formula, symmetry, functional, energy of formation [eV/atom]
CrCoRh2, "Pmmm, orthorhombic", r2SCAN, -0.1